Computed values

formula & space group & system & theory & remark & result \\
\hline
AlBiS & Cmc21, #36 & -1% biaxial strain parallel to (001) & DFT (r2SCAN) & doubtful & energy relative to the unstrained cell 1.526 meV/atom \\
BeHg3Te5Zn & Pm, #6 & -1% biaxial strain parallel to (001) & DFT (PBEsol) & - & energy relative to the unstrained cell 1.571 meV/atom; mean in-plane stress, positive in tension -0.793 GPa \\
GaInO6W & P-31c, #163 & under uniaxial strain of -1.5% in the [0001] direction & DFT (r2SCAN) & - & energy relative to the unstrained cell 1.459 meV/atom; uniaxial stress, positive in tension -2.487 GPa \\
ordered KZr0.5Ti0.5O3 & Cm, #8 & under uniaxial strain of +0.8% in the [100] direction & DFT (r2SCAN) & - & energy relative to the unstrained cell 0.278 meV/atom; uniaxial stress, positive in tension 0.828 GPa \\
MnFeCoNi & R3m & +1.5% biaxial strain in the (0001) plane & MEAM (force field) & - & energy relative to the unstrained cell 4.748 meV/atom; mean in-plane stress, positive in tension 4.274 GPa \\
sodium hexafluorotantalate & Fm-3m, #225 & +1% biaxial strain parallel to (111) & PET-OMat-S+D3(BJ) (machine-learned potential) & - & energy relative to the unstrained cell 0.275 meV/atom; mean in-plane stress, positive in tension 0.240 GPa \\
HgMg2S2Te & P3m1, #156 & +1% strain along the [0001] axis, no transverse cell relaxation & DFT (PBEsol) & - & energy relative to the unstrained cell 0.590 meV/atom; uniaxial stress, positive in tension 0.755 GPa \\
HfSSe7Sn3 & Cm, #8 & +1% strain along the [010] axis, no transverse cell relaxation & r²SCAN+rVV10 & - & energy relative to the unstrained cell 0.969 meV/atom; uniaxial stress, positive in tension 1.187 GPa \\
Cu2Sb-type MnAlGe & P4/nmm & +1% uniaxial strain along [100] & PET-OMat-S (machine-learned potential) & - & energy relative to the unstrained cell 0.493 meV/atom; uniaxial stress, positive in tension 1.071 GPa \\
ZrNiGe4 & P4/mmm & -2% biaxial strain in the (001) plane & MACE-MPA-0 (machine-learned potential) & doubtful: it relaxed to a cell whose proportions differ from the given one's by over 8% & energy relative to the unstrained cell 3.064 meV/atom; mean in-plane stress, positive in tension -1.287 GPa \\
ordered Mg0.25Cd0.25Hg0.5Se & I-42m, #121 & +2% biaxial strain parallel to (110) & DFT (r2SCAN) & - & energy relative to the unstrained cell 5.225 meV/atom; mean in-plane stress, positive in tension 1.514 GPa \\
Al8CoMo2Pt & R3, #146 & -4.5% biaxial strain parallel to (10-10) & PET-OMat-S (machine-learned potential) & - & energy relative to the unstrained cell 53.87 meV/atom; mean in-plane stress, positive in tension -11.73 GPa \\
IrMnRhV & Pmmm, #47 & +4.5% biaxial strain parallel to (001) & DFT-LDA & - & energy relative to the unstrained cell 61.92 meV/atom; mean in-plane stress, positive in tension 16.27 GPa \\
CoNi3Ge2 & P4mm & +2.4% biaxial strain in the (001) plane & PET-OMat-S (machine-learned potential) & - & energy relative to the unstrained cell 10.55 meV/atom; mean in-plane stress, positive in tension 5.449 GPa \\
Co3Ni4RuSi4 & P-1, #2 & +2% biaxial strain parallel to (100) & MACE-MPA-0 (machine-learned potential) & - & energy relative to the unstrained cell 8.661 meV/atom; mean in-plane stress, positive in tension 6.056 GPa \\
4H-zinc sulfide & - & under uniaxial strain of -3% in the [1-100] direction & DFT (r2SCAN) & - & energy relative to the unstrained cell 5.343 meV/atom; uniaxial stress, positive in tension -2.872 GPa \\